[RPBE//rev-vdW-DF2] Ru(dmpd)2* → Ru(CH3C(CH)CHC(CH2)CH3)(dmpd)* + H* step on a ruthenium(0001) surface precovered with 3.8 NH per nm², 1.59 nm² cell, dmpd: 2,4-dimethylpentadienyl (remark: the reactant is unbound in this method, so this means little): activation barrier from the adsorbed reactant = 0.38 eV
[RPBE//rev-vdW-DF2] decomposition of surface-bound CH2CH(CH2)O to surface-bound CH2CHCH2 and oxygen adatom on Rh(100): activation barrier from the adsorbed reactant = 0.59 eV